Relaxed structures from a DFT study of these cases:
- O on N's site with added H near the interface of Al2O3 on Al0.25Ga0.75N(0001)
- O on N's site near the interface of Al2O3 on Al0.25Ga0.75N(0001)

They can include metastable forms and reference structures, such as a clean host or a free molecule. Learned potentials proposed many of the starting structures, and made any amorphous part.

A periodic cell (Al71Ga56H5N74O80, charge +2), relaxed in r2SCAN:
286
Lattice="11.4785 0 0 -0.4415 11.47 0 -0.3357 -0.4538 23.5157" pbc="T T T"
N 3.491 0.889 0.011
N 5.575 3.179 0.047
N 8.714 2.405 0.136
N 2.528 4.002 0.115
N 10.943 4.801 0.096
N 7.838 5.497 0.067
N 0.797 10.094 0.084
N 0.351 1.677 0.228
N 4.708 6.29 0.2
N 6.911 8.589 0.179
N 3.947 9.325 0.248
N 6.525 0.162 0.301
N 1.736 7.075 0.265
N 10.036 7.838 0.315
N 9.113 10.923 0.352
Al 5.173 1.463 0.711
Ga 2.193 2.185 0.689
Ga 10.457 3.023 0.71
Ga 7.341 3.725 0.67
Ga 2.578 10.623 0.728
Al 8.262 0.733 0.846
Ga 4.322 4.467 0.752
Ga 1.213 5.251 0.781
Ga 9.564 5.997 0.791
Ga 6.532 6.76 0.768
Al 3.485 7.571 0.832
Ga 0.35 8.332 0.816
Al 5.661 9.835 0.845
Ga 10.951 11.331 0.814
Ga 8.654 9.07 0.867
N 8.203 0.704 2.731
N 5.161 1.396 2.67
N 2.164 2.178 2.69
N 10.49 2.993 2.678
N 7.39 3.73 2.684
N 4.312 4.493 2.726
N 6.512 6.793 2.732
N 3.391 7.558 2.729
N 5.659 9.893 2.741
N 2.571 10.669 2.703
N 1.231 5.298 2.751
N 9.603 6.016 2.757
N 0.387 8.278 2.768
N 8.704 9.061 2.788
N 10.934 11.371 2.843
Ga 0.368 1.78 3.244
Al 6.479 0.187 3.328
Al 3.447 0.929 3.308
Ga 8.719 2.486 3.338
Ga 5.635 3.197 3.306
Ga 2.553 3.995 3.318
Ga 7.824 5.503 3.346
Ga 4.747 6.283 3.342
Ga 3.88 9.354 3.336
Ga 0.868 10.048 3.306
Ga 9.049 10.865 3.283
Ga 10.938 4.762 3.368
Al 1.682 7.032 3.363
Ga 10.06 7.799 3.365
Ga 6.933 8.564 3.394
Ga 11.346 -0.1 5.237
N 6.512 0.18 5.236
N 3.397 0.892 5.257
N 0.312 1.747 5.275
N 8.787 2.473 5.307
N 5.643 3.213 5.275
N 2.538 3.977 5.305
N 10.923 4.703 5.337
N 7.809 5.544 5.308
N 4.789 6.313 5.308
N 1.658 7.036 5.27
N 10.033 7.842 5.324
N 3.831 9.389 5.297
N 0.835 10.109 5.297
N 9.111 10.826 5.276
N 6.983 8.56 5.351
Ga 2.103 2.192 5.802
Ga 8.271 0.693 5.918
Ga 5.183 1.436 5.894
Al 10.491 2.968 5.949
Ga 7.415 3.738 5.911
Ga 4.33 4.51 5.884
Ga 1.208 5.262 5.946
Ga 9.598 6.027 5.915
Al 6.527 6.804 5.904
Ga 3.426 7.577 5.91
Ga 0.335 8.316 5.938
Al 8.726 9.074 5.92
Ga 5.631 9.865 5.909
Al 2.548 10.624 5.92
H 0.195 -0.052 7.159
N 5.149 1.453 7.848
N 4.268 4.481 7.827
N 6.537 6.807 7.793
N 8.767 9.109 7.817
N 2.558 10.611 7.828
N 8.299 0.707 7.877
N 10.525 2.901 7.865
N 7.449 3.696 7.867
N 1.252 5.21 7.923
N 9.621 6.018 7.859
N 3.433 7.62 7.865
N 0.356 8.317 7.888
N 5.589 9.88 7.858
O 2.032 2.255 7.958
N 0.004 -0.037 8.152
Ga 4.766 6.302 8.418
Ga 6.968 8.617 8.444
Ga 6.513 0.189 8.509
Al 8.755 2.451 8.476
Ga 5.643 3.243 8.451
Al 2.588 4.013 8.499
Ga 10.901 4.738 8.525
Ga 7.844 5.526 8.475
Ga 1.687 7.045 8.517
Ga 10.06 7.795 8.521
Al 3.874 9.363 8.476
Ga 9.167 10.873 8.532
Ga 3.475 0.85 8.567
Al 0.315 1.75 8.65
Ga 0.864 10.027 8.639
N 4.774 6.279 10.331
N 8.789 2.466 10.355
N 5.612 3.272 10.377
N 2.657 3.971 10.383
N 7.818 5.538 10.418
N 6.949 8.702 10.373
N 3.862 9.418 10.368
N 6.463 0.21 10.463
N 3.364 0.895 10.49
N 0.319 1.708 10.539
N 10.879 4.702 10.486
N 1.7 7.027 10.482
N 10.07 7.763 10.461
N 9.223 10.888 10.464
N 0.868 10.029 10.563
Ga 7.415 3.72 10.932
Ga 1.238 5.203 10.909
Al 4.396 4.566 10.998
Ga 6.511 6.867 10.97
Ga 3.503 7.597 10.987
Ga 8.753 9.106 11.027
Al 5.606 9.908 11.001
Ga 8.283 0.689 11.089
Ga 5.141 1.524 11.058
Ga 2.098 2.243 11.128
Al 10.454 2.948 11.089
Ga -0.056 -0.19 11.232
Ga 9.54 6.016 11.194
Ga 0.343 8.238 11.188
Al 2.57 10.589 11.155
H 8.298 0.672 12.619
O 4.753 4.769 12.748
O 1.184 4.996 12.728
O 6.616 7.351 12.728
O 5.347 9.911 12.735
O 7.341 3.361 12.754
O 3.887 7.48 12.782
O 9.085 8.956 12.837
O 4.728 2.035 12.853
O 10.404 2.985 12.896
O 2.609 10.797 12.93
O 1.876 2.438 13.013
O 9.014 6.103 13.015
O -0.237 10.733 13.015
O 0.247 7.869 13.066
Al 5.697 3.394 13.642
Al 8.171 7.643 13.579
Al 0.503 3.593 13.707
Al 5.339 8.292 13.712
Al 8.752 2.851 13.78
Al 4.003 6.034 13.813
Al 0.855 6.373 13.809
Al 4.186 10.736 13.851
Al 3.32 2.178 14.02
Al 10.584 9.185 13.988
Al 1.15 11.165 14.221
O 8.696 1.271 14.629
O -0.347 5.322 14.592
O 2.425 6.171 14.664
O 5.551 0.415 14.824
O 4.161 3.556 14.847
Al 9.349 5.697 14.812
O 6.98 8.563 14.764
O 5.121 6.775 14.921
O 4.261 9.306 14.875
O 3.099 0.697 15.016
O 9.629 7.596 14.991
O 0.444 0.805 15.083
O 6.709 2.915 15.085
O 9.041 3.949 15.076
O 0.754 9.646 15.13
O 9.48 10.192 15.138
Al 10.172 0.447 15.281
O 0.888 3.357 15.427
Al 7.054 1.087 15.453
O 7.54 5.855 15.521
Al 8.004 9.552 15.866
Al 6.524 7.233 16.024
Al 7.507 4.144 16.193
Al -0.1 4.746 16.349
Al 4.519 0.764 16.37
Al 2.368 6.366 16.433
O 7.267 11.019 16.431
Al 0.559 1.936 16.573
Al 4.351 3.877 16.595
Al 4.044 9.038 16.567
O 2.53 8.112 16.744
O 10.312 1.291 16.799
O 9.761 5.691 16.821
Al 1 9.114 16.785
O 0.74 6.173 16.856
Al 9.663 7.474 16.917
O 6.153 1.356 17.049
O 8 8.166 16.987
O 3.814 2.28 17.13
O 5.933 4.439 17.225
O 5.32 7.95 17.231
O 3.266 5.123 17.304
O 10.814 8.785 17.306
O 3.96 10.669 17.308
O -0.201 3.421 17.567
O 8.488 3.712 17.681
Al 7.158 0.306 17.953
O 1.521 1.34 18.015
Al 9.606 2.393 17.969
O 1.574 9.815 18.372
Al 9.08 5.255 18.566
O 8.482 1.119 18.674
Al 3.254 2.237 18.805
O 9.73 7.113 18.869
Al 5.888 4.553 19.045
Al 5.07 7.586 18.951
Al 10.281 9.223 18.972
Al 1.522 -0.078 19.11
O 5.901 10.716 19.105
O 2.106 3.599 19.229
Al 2.923 5.23 19.247
O 8.685 10.026 19.222
Al 4.087 10.575 19.222
O -0.629 10.933 19.184
Al 0.281 3.359 19.346
O 4.648 5.924 19.317
O 3.745 8.735 19.281
O 1.681 6.571 19.355
O 3.4 0.532 19.484
O 10.555 2.066 19.495
O 4.786 3.196 19.522
O 10.639 4.84 19.526
Al 1.944 8.373 19.529
Al 9.848 0.395 19.572
O 7.521 5.135 19.576
Al -0.179 6.582 19.698
Al 7.108 9.613 19.731
O 6.498 8.019 19.812
O 0.114 8.441 19.96
O 1.577 -0.338 21.032
O 6.696 1.976 21.218
O 0.539 3.513 21.229
O 3.029 5.051 21.179
O 3.986 10.533 21.201
O 9.296 0.528 21.305
O 3.405 2.209 21.435
Al 5.217 2.851 21.389
O 5.786 4.67 21.427
O 2.038 8.59 21.357
Al 3.185 0.382 21.531
O 8.918 3.767 21.467
Al 7.579 5.047 21.499
O 10.827 6.298 21.464
O 7.234 9.677 21.508
O 8.014 6.84 21.606
O 4.82 7.555 21.599
O 10.022 9.203 21.642
Al 0.465 9.522 21.621
Al 8.321 2.038 21.746
Al 2.234 3.559 21.737
Al 10.582 4.47 21.675
Al 6.619 7.99 21.742
Al 4.464 5.811 21.84
Al 3.669 8.919 21.889
Al 9.624 7.459 21.999
Al 8.745 10.397 22.032
H 0.006 1.174 22.72
H 6.202 -0.312 22.79
H 1.374 6.636 22.759

A periodic cell (Al71Ga56H5N74O80, charge +1, net moment 1 μB), relaxed in r2SCAN:
286
Lattice="11.4785 0 0 -0.4415 11.47 0 -0.3357 -0.4538 23.5157" pbc="T T T"
N 3.481 0.891 0.016
N 5.568 3.184 0.039
N 8.709 2.408 0.14
N 2.521 4.008 0.12
N 10.938 4.807 0.104
N 7.834 5.503 0.065
N 0.792 10.098 0.062
N 0.345 1.692 0.196
N 4.702 6.297 0.2
N 6.909 8.599 0.182
N 6.521 0.17 0.308
N 1.725 7.09 0.276
N 10.034 7.852 0.324
N 3.936 9.334 0.255
N 9.102 10.929 0.329
Al 5.164 1.465 0.717
Ga 2.175 2.187 0.706
Ga 10.458 3.021 0.725
Ga 7.338 3.729 0.676
Ga 4.315 4.473 0.757
Ga 1.207 5.264 0.79
Ga 9.56 6.011 0.799
Ga 6.529 6.77 0.773
Al 3.477 7.578 0.839
Ga 0.345 8.361 0.848
Ga 2.554 10.627 0.753
Ga 10.945 11.345 0.795
Al 8.266 0.731 0.862
Ga 8.655 9.095 0.886
Al 5.655 9.842 0.852
N 8.213 0.7 2.742
N 5.153 1.4 2.669
N 2.144 2.179 2.697
N 10.491 2.992 2.684
N 7.382 3.738 2.683
N 4.306 4.499 2.724
N 6.51 6.806 2.732
N 3.387 7.564 2.73
N 5.647 9.899 2.743
N 2.536 10.671 2.725
N 10.93 11.384 2.748
N 1.226 5.315 2.751
N 9.598 6.029 2.757
N 0.384 8.319 2.795
N 8.709 9.092 2.802
Al 6.483 0.191 3.327
Al 3.432 0.931 3.313
Ga 0.339 1.726 3.295
Ga 8.716 2.488 3.336
Ga 5.627 3.2 3.307
Ga 2.538 3.996 3.313
Ga 7.821 5.513 3.347
Ga 4.744 6.292 3.343
Ga 3.858 9.365 3.338
Ga 9.125 10.898 3.348
Ga 10.933 4.765 3.362
Al 1.673 7.055 3.367
Ga 10.058 7.819 3.374
Ga 6.939 8.585 3.394
Ga 0.791 10.124 3.394
N 6.49 0.186 5.232
N 3.384 0.893 5.262
N 0.294 1.777 5.266
N 8.77 2.489 5.304
N 5.633 3.215 5.275
N 2.538 3.988 5.297
N 10.915 4.735 5.326
N 7.806 5.554 5.306
N 4.791 6.315 5.308
N 1.663 7.043 5.27
N 10.033 7.859 5.331
N 3.827 9.386 5.296
N 9.116 10.85 5.294
N 6.98 8.566 5.35
N 0.792 10.156 5.367
Ga 11.316 -0.03 5.836
Ga 2.08 2.2 5.776
Ga 8.252 0.698 5.907
Ga 5.163 1.437 5.894
Al 10.478 3.002 5.931
Ga 7.404 3.748 5.906
Ga 4.323 4.513 5.879
Ga 1.205 5.267 5.937
Ga 9.595 6.051 5.915
Al 6.527 6.812 5.901
Ga 3.427 7.578 5.911
Ga 0.344 8.332 5.944
Al 8.726 9.1 5.911
Ga 5.627 9.869 5.904
Al 2.538 10.618 5.928
N 11.095 0.292 7.725
N 10.465 3.011 7.847
N 4.261 4.474 7.825
N 6.541 6.809 7.792
N 8.777 9.123 7.814
N 2.652 10.564 7.829
N 8.202 0.75 7.87
N 5.108 1.457 7.852
O 2.011 2.239 7.947
N 7.42 3.718 7.863
N 1.257 5.167 7.916
N 9.608 6.054 7.862
N 3.454 7.598 7.871
N 0.399 8.206 7.892
N 5.622 9.869 7.857
H -0.133 11.059 8.124
Ga 5.629 3.236 8.445
Ga 4.78 6.283 8.416
Ga 6.993 8.611 8.438
Ga 6.469 0.198 8.507
Al 8.725 2.476 8.454
Al 2.587 3.978 8.489
Ga 10.887 4.78 8.521
Ga 7.844 5.533 8.469
Ga 1.724 6.967 8.519
Ga 10.079 7.817 8.522
Al 3.934 9.332 8.481
Ga 9.08 10.925 8.487
Ga 3.446 0.821 8.569
Al 0.241 1.819 8.552
Ga 1.029 9.846 8.7
N 8.786 2.459 10.34
N 4.789 6.258 10.333
N 5.613 3.256 10.377
N 2.664 3.941 10.379
N 7.827 5.525 10.418
N 6.972 8.686 10.372
N 3.897 9.39 10.378
N 9.241 10.877 10.424
N 6.465 0.198 10.47
N 3.368 0.865 10.498
N 0.316 1.68 10.464
N 10.886 4.692 10.489
N 1.724 6.983 10.493
N 10.091 7.748 10.468
N 0.936 9.949 10.635
Ga 7.415 3.709 10.924
Ga 1.247 5.167 10.914
Al 4.399 4.547 10.992
Ga 6.525 6.854 10.967
Ga 3.52 7.572 10.99
Ga 8.779 9.099 11.009
Al 5.636 9.889 11.001
Ga 8.297 0.679 11.067
Ga 5.139 1.51 11.058
Ga 2.087 2.208 11.094
Al 10.458 2.926 11.059
Ga 9.548 6.003 11.191
Ga 0.366 8.185 11.215
Al 2.614 10.561 11.187
Ga -0.463 11.24 11.171
H 8.331 0.657 12.599
O 4.756 4.758 12.744
O 1.192 4.969 12.738
O 6.629 7.331 12.728
O 5.378 9.885 12.739
O 7.34 3.345 12.751
O 3.899 7.463 12.788
O 9.097 8.955 12.829
O 4.725 2.032 12.855
O 10.409 2.96 12.875
O 1.866 2.405 12.992
O 9.02 6.092 13.016
O -0.224 10.735 12.992
O 2.647 10.799 12.958
O 0.25 7.843 13.094
Al 5.695 3.386 13.637
Al 8.187 7.639 13.571
Al 0.505 3.559 13.694
Al 5.355 8.263 13.711
Al 8.759 2.837 13.761
Al 4.007 6.013 13.816
Al 0.855 6.343 13.819
Al 4.224 10.704 13.848
Al 3.312 2.178 14.011
Al 10.596 9.194 13.973
Al 1.152 11.178 14.214
O 8.681 1.265 14.623
O -0.357 5.301 14.591
O 2.429 6.158 14.666
O 5.534 0.41 14.824
O 4.147 3.562 14.844
Al 9.343 5.684 14.812
O 6.987 8.547 14.761
O 5.129 6.752 14.923
O 4.283 9.284 14.88
O 3.067 0.731 15.043
O 9.62 7.585 14.991
O 0.426 0.808 15.063
O 6.687 2.91 15.091
O 9.03 3.933 15.064
O 0.755 9.66 15.127
O 9.48 10.187 15.129
Al 10.16 0.443 15.271
Al 7.04 1.083 15.449
O 0.893 3.346 15.417
O 7.54 5.841 15.53
Al 8.006 9.541 15.859
Al 6.527 7.223 16.026
Al 7.499 4.132 16.192
Al -0.099 4.736 16.343
Al 4.497 0.766 16.369
Al 2.368 6.364 16.432
O 7.261 11.007 16.419
Al 0.559 1.925 16.563
Al 4.348 3.878 16.593
Al 4.044 9.033 16.572
O 2.525 8.112 16.735
O 10.307 1.285 16.789
O 9.761 5.682 16.817
O 0.738 6.168 16.842
Al 0.997 9.119 16.779
Al 9.664 7.466 16.911
O 6.145 1.344 17.045
O 7.999 8.16 16.986
O 3.816 2.286 17.141
O 5.93 4.432 17.232
O 5.32 7.941 17.229
O 3.264 5.124 17.304
O 10.813 8.782 17.3
O 3.951 10.667 17.301
O -0.202 3.412 17.558
O 8.485 3.706 17.676
Al 7.154 0.294 17.944
O 1.514 1.327 18.001
Al 9.606 2.387 17.96
O 1.57 9.813 18.368
Al 9.077 5.25 18.562
O 8.479 1.112 18.659
Al 3.264 2.242 18.819
O 9.727 7.113 18.86
Al 5.066 7.582 18.951
Al 10.274 9.216 18.971
Al 1.517 -0.08 19.106
Al 5.886 4.551 19.056
O 5.895 10.707 19.096
O 2.1 3.596 19.22
Al 2.918 5.226 19.25
O 8.676 10.022 19.205
Al 4.08 10.574 19.221
O -0.636 10.928 19.18
Al 0.275 3.361 19.343
O 4.643 5.922 19.316
O 1.677 6.567 19.349
O 3.74 8.733 19.264
O 3.398 0.532 19.477
O 10.552 2.064 19.487
O 4.783 3.197 19.532
O 10.639 4.842 19.508
Al 1.941 8.371 19.527
Al 9.841 0.393 19.565
O 7.522 5.133 19.575
Al -0.185 6.58 19.698
Al 7.104 9.604 19.723
O 6.495 8.01 19.809
O 0.112 8.436 19.954
O 1.575 -0.34 21.022
O 6.696 1.986 21.215
O 0.534 3.521 21.225
O 3.027 5.048 21.177
O 3.976 10.533 21.196
O 9.284 0.529 21.291
O 2.039 8.588 21.348
O 3.394 2.209 21.431
Al 5.214 2.854 21.409
O 5.783 4.678 21.422
Al 3.175 0.381 21.544
O 8.918 3.769 21.467
Al 7.579 5.052 21.508
O 10.814 6.296 21.46
O 7.224 9.679 21.495
O 8.011 6.846 21.607
O 4.812 7.562 21.596
O 10.011 9.203 21.621
Al 0.462 9.521 21.623
Al 2.227 3.56 21.749
Al 10.578 4.47 21.696
Al 8.317 2.039 21.755
Al 4.458 5.816 21.844
Al 6.615 7.995 21.75
Al 3.66 8.924 21.903
Al 9.621 7.465 22.011
Al 8.735 10.399 22.024
H 0.007 1.213 22.689
H 6.208 -0.304 22.797
H 1.353 6.662 22.771

A periodic cell (Al71Ga56H5N74O80), relaxed in r2SCAN:
286
Lattice="11.4785 0 0 -0.4415 11.47 0 -0.3357 -0.4538 23.5157" pbc="T T T"
N 3.498 0.881 0.001
N 5.587 3.176 0.013
N 0.793 10.088 0.048
N 2.532 4.004 0.109
N 10.941 4.793 0.101
N 7.842 5.493 0.068
N 0.355 1.682 0.186
N 8.726 2.397 0.151
N 4.717 6.293 0.189
N 6.926 8.591 0.186
N 3.958 9.323 0.241
N 6.55 0.157 0.3
N 1.738 7.091 0.258
N 10.039 7.843 0.328
N 9.119 10.919 0.332
Al 5.192 1.454 0.695
Ga 2.184 2.178 0.695
Ga 10.478 3.006 0.746
Ga 7.353 3.717 0.688
Ga 4.336 4.465 0.738
Ga 2.564 10.607 0.726
Ga 1.212 5.267 0.77
Ga 9.569 5.999 0.809
Ga 6.541 6.763 0.78
Al 3.49 7.57 0.836
Ga 0.354 8.353 0.847
Ga 10.96 11.341 0.804
Al 8.29 0.718 0.883
Ga 8.669 9.092 0.905
Al 5.67 9.835 0.856
N 5.199 1.39 2.628
N 2.169 2.168 2.671
N 10.525 2.965 2.707
N 7.403 3.72 2.691
N 4.34 4.493 2.688
N 1.22 5.324 2.714
N 6.525 6.799 2.737
N 3.398 7.55 2.725
N 5.662 9.891 2.744
N 2.547 10.636 2.672
N 8.249 0.681 2.764
N 9.609 6.011 2.765
N 0.389 8.309 2.789
N 8.728 9.094 2.824
N 10.956 11.379 2.752
Al 3.473 0.896 3.24
Ga 2.554 4.013 3.248
Al 6.509 0.182 3.339
Ga 0.385 1.703 3.348
Ga 5.637 3.185 3.311
Ga 4.755 6.277 3.35
Ga 3.869 9.355 3.337
Ga 8.744 2.472 3.361
Ga 10.951 4.746 3.375
Ga 7.83 5.498 3.36
Al 1.679 7.046 3.365
Ga 10.068 7.803 3.384
Ga 6.953 8.579 3.408
Ga 0.811 10.114 3.389
Ga 9.173 10.894 3.402
N 3.473 0.799 5.104
N 6.534 0.175 5.244
N 2.546 4.062 5.163
N 0.393 1.741 5.342
N 8.808 2.47 5.325
N 5.636 3.201 5.277
N 10.927 4.699 5.342
N 7.809 5.535 5.316
N 4.799 6.306 5.311
N 1.657 7.04 5.268
N 10.033 7.832 5.338
N 3.844 9.365 5.294
N 0.826 10.124 5.341
N 6.994 8.559 5.361
N 9.197 10.846 5.36
Ga 2.257 2.215 5.706
Ga 8.292 0.676 5.933
Ga 5.157 1.411 5.894
Ga 7.413 3.721 5.915
Ga 4.298 4.495 5.886
Ga 1.224 5.25 5.927
Ga 9.604 6.017 5.923
Al 6.529 6.8 5.911
Ga 3.428 7.567 5.91
Ga 0.345 8.326 5.937
Al 8.74 9.086 5.933
Ga 5.633 9.864 5.911
Al 2.56 10.623 5.89
Ga -0.059 -0.065 5.981
Al 10.536 2.951 5.969
H 3.198 2.43 6.938
N 4.235 4.49 7.845
N 6.521 6.799 7.801
N 8.745 9.088 7.831
N 2.545 10.643 7.812
N -0.064 -0.046 7.949
N 8.278 0.698 7.896
N 5.152 1.427 7.868
N 10.486 2.888 7.889
N 7.421 3.693 7.874
N 1.247 5.186 7.919
N 9.612 6 7.87
N 3.416 7.625 7.868
N 0.343 8.309 7.891
N 5.572 9.87 7.864
Ga 5.608 3.232 8.442
Ga 4.742 6.295 8.421
Ga 6.948 8.609 8.443
Ga 6.497 0.181 8.515
O 1.884 2.235 8.522
Al 8.723 2.445 8.478
Al 2.549 3.953 8.544
Ga 10.897 4.707 8.524
Ga 7.829 5.517 8.473
Ga 1.67 7.033 8.506
Ga 10.05 7.784 8.513
Al 3.839 9.384 8.468
Ga 9.177 10.867 8.512
Ga 3.397 0.915 8.555
Ga 0.795 10.09 8.554
Al 0.213 1.657 8.695
N 4.755 6.28 10.342
N 8.751 2.463 10.365
N 5.584 3.269 10.384
N 2.651 4.004 10.45
N 7.798 5.532 10.425
N 6.918 8.692 10.378
N 3.833 9.414 10.368
N 6.446 0.2 10.478
N 3.36 0.881 10.516
N 10.863 4.684 10.499
N 1.675 7.026 10.483
N 10.047 7.751 10.462
N 0.83 10.045 10.521
N 9.19 10.866 10.457
N 0.219 1.648 10.619
Ga 7.383 3.713 10.93
Ga 1.22 5.203 10.923
Al 4.375 4.569 11.012
Ga 6.489 6.862 10.965
Ga 3.479 7.595 10.978
Ga 8.726 9.093 11.009
Al 5.576 9.903 10.997
Ga 8.263 0.674 11.081
Ga 5.114 1.513 11.052
Ga 2.046 2.226 11.057
Al 10.413 2.932 11.107
Al 2.535 10.592 11.135
Ga -0.1 -0.207 11.238
Ga 9.525 6.004 11.187
Ga 0.324 8.252 11.155
H 8.303 0.675 12.614
O 1.142 4.991 12.748
O 6.583 7.34 12.733
O 5.316 9.901 12.737
O 7.326 3.371 12.766
O 4.744 4.771 12.768
O 3.855 7.474 12.785
O 9.052 8.952 12.833
O 4.73 2.026 12.868
O 10.377 2.997 12.919
O 2.573 10.773 12.929
O 1.859 2.424 13.004
O 8.991 6.103 13.022
O -0.264 10.703 13.023
O 0.221 7.87 13.058
Al 5.683 3.392 13.644
Al 8.14 7.64 13.567
Al 0.509 3.554 13.687
Al 5.307 8.287 13.705
Al 8.735 2.859 13.786
Al 3.975 6.032 13.816
Al 0.823 6.375 13.806
Al 4.154 10.732 13.847
Al 3.307 2.169 13.996
Al 10.556 9.175 13.969
Al 1.131 11.147 14.206
O 8.679 1.277 14.638
O -0.376 5.365 14.627
O 2.395 6.171 14.672
O 5.54 0.396 14.828
Al 9.324 5.705 14.813
O 6.954 8.559 14.765
O 4.137 3.543 14.855
O 5.091 6.773 14.928
O 4.231 9.3 14.877
O 3.093 0.69 15.008
O 9.594 7.604 14.999
O 0.432 0.802 15.07
O 6.688 2.913 15.097
O 9.021 3.955 15.088
O 0.746 9.643 15.141
O 9.464 10.19 15.134
Al 10.159 0.443 15.27
O 0.854 3.357 15.419
Al 7.037 1.082 15.45
O 7.514 5.852 15.533
Al 7.99 9.544 15.857
Al 6.499 7.233 16.02
Al 7.491 4.141 16.202
Al -0.126 4.743 16.348
Al 4.503 0.757 16.365
Al 2.344 6.351 16.442
O 7.255 11.011 16.426
Al 0.545 1.929 16.565
Al 4.343 3.867 16.597
Al 4.022 9.028 16.569
O 10.301 1.281 16.793
O 9.735 5.699 16.84
O 2.507 8.099 16.753
Al 0.985 9.116 16.791
O 0.731 6.138 16.909
Al 9.639 7.48 16.923
O 7.977 8.169 16.993
O 6.14 1.345 17.05
O 3.806 2.271 17.14
O 5.923 4.427 17.238
O 5.304 7.946 17.231
O 3.264 5.118 17.304
O 10.802 8.781 17.313
O 3.946 10.662 17.305
O -0.219 3.411 17.563
O 8.478 3.704 17.687
Al 7.152 0.297 17.948
O 1.5 1.325 18.002
Al 9.601 2.387 17.964
O 1.569 9.812 18.372
Al 9.072 5.252 18.571
O 8.477 1.112 18.665
Al 3.269 2.238 18.825
O 9.721 7.129 18.883
Al 5.067 7.582 18.953
Al 10.265 9.202 18.991
Al 1.512 -0.082 19.107
Al 5.887 4.548 19.063
O 5.893 10.707 19.097
O 2.101 3.592 19.217
Al 2.92 5.223 19.247
O 8.672 10.025 19.206
Al 4.079 10.571 19.219
O -0.639 10.918 19.192
Al 0.272 3.359 19.341
O 4.645 5.92 19.315
O 3.742 8.731 19.268
O 1.685 6.565 19.367
O 3.395 0.528 19.473
O 10.551 2.059 19.492
O 4.788 3.189 19.53
O 10.636 4.844 19.509
Al 1.946 8.368 19.529
Al 9.839 0.388 19.567
O 7.522 5.135 19.579
Al -0.181 6.577 19.698
Al 7.101 9.605 19.725
O 6.502 8.007 19.804
O 0.122 8.432 19.959
O 1.578 -0.343 21.02
O 6.71 1.98 21.208
O 0.538 3.521 21.22
O 3.037 5.041 21.172
O 3.984 10.53 21.187
O 9.288 0.521 21.295
O 2.049 8.59 21.347
O 3.398 2.203 21.42
Al 5.227 2.844 21.416
O 5.79 4.672 21.413
Al 3.18 0.376 21.54
O 8.921 3.761 21.466
Al 7.584 5.044 21.516
O 10.818 6.289 21.462
O 7.225 9.676 21.497
O 8.015 6.838 21.608
O 4.825 7.557 21.587
O 10.007 9.191 21.61
Al 0.466 9.515 21.62
Al 2.233 3.555 21.743
Al 10.58 4.463 21.699
Al 8.326 2.031 21.766
Al 4.467 5.812 21.837
Al 6.624 7.989 21.756
Al 3.675 8.92 21.895
Al 9.624 7.456 22.017
Al 8.739 10.39 22.029
H 0.003 1.202 22.68
H 6.257 -0.328 22.791
H 1.371 6.676 22.754
